Computed values

Compound, Symmetry, System, Theory, Remark, Result, measured
LaNaO₆Sn₂, P4/mmm, -, PBE+D3, doubtful: it includes the strain energy of another functional's geometry, heat of formation -2.08 eV atom⁻¹, -
STeTi, -, "sheet, uniaxially strained in-plane by +1.5%, normal to a shortest lattice vector, remaining dimensions unchanged", GGA-PBEsol, -, "near-Fermi-level density of states (DOS, window half-width ≈ 0.2 eV) 0.297 states/eV per atom; E(ε) − E(0) 1.110 meV atom⁻¹; σ2D (uniaxial, tensile positive) 0.924 N/m", -
α-tin monoxide, P4/nmm, "+1.5% (001) biaxial strain, out-of-plane dimension fixed", PBE+D3(BJ), -, softest optical mode frequency at q = 0 (negative if unstable) 105.7 cm-1, -
HfNbSe₄, -, "sheet, uniaxial ΔL/L0 = +0.5% along the in-plane direction orthogonal to a shortest lattice vector", GGA-PBEsol, -, in-plane transverse strain -0.086 %, -
niobium dioxide, C2/m, "+2.25% (001) biaxial strain, out-of-plane dimension fixed", GGA-PBE, -, E(ε) − E(0) 17.28 meV atom⁻¹; mean in-plane normal stress in the tension-positive convention 8.961 GPa, -
GePdPtSi, Pm, -, LDA, -, mean atomic volume 15.1 Å³ per atom, -
B₅P₄Sb, Imm2, -, GGA-PBE, -, mh* (harmonic average over directions) 0.353 m_e, -
willemite-II silicon nitride, I4̄3d, +0.75% strain applied along the [111] axis, HSE06@PBE, -, theoretical bandgap 5.53 eV, unstrained Si3N4 (amorphous): band gap 5.0 eV (approximate value)
GaN₆Sc₅, P3̄m1, -, GGA-PBEsol, without LO-TO splitting, highest Γ-point phonon frequency 658 cm-1, -
AsCNbTi, R3m, -, revPBE, -, "near-Fermi-level density of states (DOS, window half-width ≈ 0.2 eV) 0.369 states/eV per atom; average Fermi velocity 2.978 10⁵ m/s", -
C₅MoTi₂Zr₂, R3m, -, MACE-MPA-0 (machine-learned potential), -, softest optical mode frequency at q = 0 (negative if unstable) 65.04 cm-1, -
LaScO3, P3m1, at 4 GPa, GGA-PBE, -, electron band mass 1.07 m_e, -
CHf₄N₅Nb₂, P3̄m1, -, LDA, -, "near-Fermi-level density of states (DOS, window half-width ≈ 0.4 eV) 0.246 states/eV per atom", -
ordered Ge₀.₅Si₀.₅O₂, P2₁/c, -1% strain applied along the [001] axis, GLLB-SC, -, electron band mass 0.39 m_e, -
InGa3As4, Cm, -0.8% biaxial strain in the (100) plane, PBE+D3(BJ), -, E(ε) − E(0) 1.374 meV atom⁻¹; mean in-plane normal stress in the tension-positive convention -1.147 GPa, -
zinc metagermanate, Ibam, -, PBE0@PBE, -, theoretical smallest direct gap 4.962 eV, -
ordered GaTe₀.₅Se₀.₂₅S₀.₂₅, -, "sheet, uniaxial strain εxx = +1%, x ∥ shortest lattice vector", GGA-PBEsol, -, in-plane transverse strain -0.235 %, -
ordered W₀.₅Mo₀.₅Se₂, -, "sheet, biaxially strained in plane by +1%", HSE06@PBE, -, theoretical smallest direct gap 1.816 eV, -
cadmium sulfide, P6₃mc, lattice parameters set to CdSe values, HSE, -, theoretical smallest direct gap 1.918 eV, "unstrained CdS (wurtzite, P63mc): band gap 2.42 eV (at Γ)"
Zr3TiN2, Pm, -, PET-MAD-S 1.6 (machine-learned potential), -, mean atomic volume 15.2 Å³ per atom, -
MoTe₄Ti, -, "sheet, uniaxial strain εxx = +2%, x ∥ shortest lattice vector", r2SCAN+rVV10, -, "near-Fermi-level density of states (DOS, window half-width ≈ 0.2 eV) 0.670 states/eV per atom", -
Fe2PtNi9, P4/mmm, +2% uniaxial strain along [100], GGA-PBE, -, "near-Fermi-level density of states (DOS, window half-width ≈ 0.4 eV) 1.096 states/eV per atom; degree of spin polarisation around EF -54.59 %; largest atomic spin magnetic moment 2.899 Bohr magnetons; E(ε) − E(0) 2.262 meV atom⁻¹; tension-positive uniaxial stress 3.180 GPa", -
cassiterite (tin dioxide), -, (001)-plane biaxial strain: +3%, GW (G₀W₀@PBEsol), -, theoretical bandgap 1.72 eV, SnO2 (P42/mnm): band gap 3.6 eV (n-type)
HgSb₂Si, R3m, -, GGA-PBE, -, mean atomic volume 32.2 Å³ per atom, -